* gaseous CHF2Br, name: bromodifluoromethane: binary-encounter-Bethe (BEB) theory on Hartree-Fock orbitals with an ωB97M-V threshold (remark: not checked against measurements) total electron-impact ionization cross section at 12 eV 0.167 Å², total electron-impact ionization cross section at 15 eV 0.957 Å², total electron-impact ionization cross section at 20 eV 2.27 Å², total electron-impact ionization cross section at 30 eV 4.49 Å², total electron-impact ionization cross section at 50 eV 6.64 Å², total electron-impact ionization cross section at 70 eV 7.30 Å²
* amorphous Al2O3 with 7.2 OH per nm², reaction O-H* + HfCpCl3 → O-Hf(C5H5)Cl2* + HCl (HfCpCl3 = trichloro(cyclopentadienyl)hafnium), 1.11 nm² cell, gas at 10 Pa: transition-state theory on ωB97M-V//r2SCAN+rVV10 (remark: not checked against measurements; one patch of a glass that a learned potential made; other bonds change too; the slab has a lower form; with estimated vibrations) Arrhenius activation energy of desorption of the gaseous product (250 °C) 0.45 eV, log10 of the rate constant of desorption of the gaseous product in s⁻¹ (250 °C) 11.0
* interstitial Ru atom in hydrogenated amorphous silicon containing 10 at.% hydrogen, midgap Fermi level: DD-PBE0 on r2SCAN geometries (remark: not checked against measurements; a learned potential made the glass) most stable charge state 0.00 e
* the Σ13 (31-40)[0001] symmetric tilt grain boundary in hcp Ru: PBEsol + Landauer transport (remark: the same calculation in r2SCAN missed its lab check) specific resistance 0.698 fΩ m², mean electron reflection probability 50.3 %, Landauer conductance per area 0.7201 ×10¹⁵ S/m²
* cleavage of the Si–O bond by NH3 in water for the SiF3-OSiH3 cluster model of SiO2, 3 additional explicit H₂O, etchant at 1 mol L⁻¹, associative reaction path: LC-ωPBE-D3(BJ)/SMD//B3LYP-D4 (remark: this method missed its lab check) Gibbs energy of the reactant complex relative to the separated reactants (25 °C) 33.7 kJ/mol, Gibbs energy of the first intermediate relative to the separated reactants (adduct, 25 °C) 7.7 kJ/mol, Gibbs energy of the second transition state relative to the separated reactants (Si-N forms, 25 °C) 36.6 kJ/mol, Gibbs energy of the second intermediate relative to the separated reactants (adduct, 25 °C) -15.5 kJ/mol, Gibbs energy of the third transition state relative to the separated reactants (2 H transfers, 25 °C) 10.2 kJ/mol, Gibbs energy of the third intermediate relative to the separated reactants (adduct, 25 °C) 3.4 kJ/mol
* P at an W site in a-W2N, mean value over the sites sampled: PBEsol on r2SCAN geometries (remark: not checked against measurements; a learned potential made the glass; some hops differ from the host atom's; some hops end in hardly any well; only 2 sites gave a value; sites were chosen for an easy hop of the host's atom) activation energy of the vacancy hop relative to W's own (barrier difference less binding) -1.33 eV
* gaseous TiCp(OMe)2, name: (cyclopentadienyl)dimethoxotitanium: ωB97M-V without VV10//ωB97X-D3(BJ) (remark: not checked against measurements) mean static electronic polarizability 18.0 Å³
* otherwise H-terminated Si(001)-(2×1), reaction SiH3Cl(g) → SiH2Cl* + H* (dissociative adsorption; SiH2Cl goes to the Ge atom and H to the Si atom) at the two atoms of one dimer (bare Si and bare Ge), in-plane supercell area 2.36 nm²: ωB97M-V//r2SCAN+rVV10 with a CCSD(T) cluster correction (remark: not checked against measurements) adsorption energy before reaction (negative if bound) -0.41 eV, reaction energy (from the separated reactants to the product) -2.27 eV
* gas-phase dissociative ionization e⁻ + HiPr-fmd → CH3CHNCHNHCH(CH3)2 + CH3⁺ + 2 e⁻, parent molecule: N,N'-diisopropylformamidine: ωB97M-V//ωB97X-D3(BJ) thermochemical threshold energy at 0 K 13.00 eV
* aqueous cleavage of the Si-O bond of SiF2-O in the ring SiF2O(SiH2O)4 (a cluster model of SiO2) by water (helped by H3PO4), 3 additional explicit H₂O, etchant at 1 mol L⁻¹, associative reaction path: ωB97M-V/SMD//B3LYP-D4 (remark: this method missed its lab check; in ωB97M-V/SMD it lies below a neighboring minimum, so is no barrier from that side) Gibbs energy of the second transition state relative to the separated reactants (H transfer, 25 °C) 44.6 kJ/mol
* Ge dangling bond back-bonded to three Ge atoms near the Al2O3/Ge(001) interface, 0.6 Å into the Ge from interface 2, the lower (001) face of Ge against Al2O3, total charge +1, reaction: Ge-H + H in a bond of the channel → bare Ge + H2: HSE06 (remark: one path at one site in one model; an end point may not be fully relaxed; more than one step, with one saddle converged; not checked against measurements) energy of the transition state relative to the neutral dangling bond alone, H2 in the gas and a hole at the valence edge of Ge 1.23 eV
* surface reaction CH3C(CH)OH_ads → CH2C(CH)OH_ads + H_ads on single-crystal Pt(111): rev-vdW-DF2 (remark: this method missed its lab check) activation barrier from the adsorbed reactant 0.89 eV
* otherwise H-terminated Si(001)-2×1, band of the antisymmetric Ge-H stretch of GeH3 bonded to Si (4 modes per cell) at the reacting site after the step Ge2H6(g) → GeH3* + GeH3* (at the two atoms of one dimer (bare Si and bare Si)), 2.4 nm² per periodic cell: PBEsol (remark: not checked against measurements; the product may have lower forms) infrared intensity (per cell, field normal to the surface) 19 km/mol
* dissociation of gaseous Ni(OAc) into Ni and OAc: B2GP-PLYP-D3(BJ)//ωB97X-D3(BJ) (remark: not checked against measurements) bond dissociation energy at 0 K 3.97 eV
* gaseous NH2F⁺, doublet, cation of: fluoroamine: ωB97X-D3(BJ) Hirshfeld charge on the N atom 0.27 e, Hirshfeld charge on each H atom 0.27 e, Hirshfeld charge on the F atom 0.19 e, Hirshfeld spin population on the N atom 0.72, Hirshfeld spin population on each H atom 0.03, Hirshfeld spin population on the F atom 0.23
* In3AlAs4 (space group P-43m), P on In's site, an ordered alloy, with the pure elements as reservoirs: HSE06 (remark: not checked against measurements) formation energy with Fermi level in mid gap 2.07 eV, most stable charge with Fermi level in mid gap 2 e, formation energy with Fermi level at valence band top (charge +2) 1.04 eV, formation energy with Fermi level at valence band top (charge +1) 1.74 eV, formation energy with Fermi level at valence band top (charge 0) 2.69 eV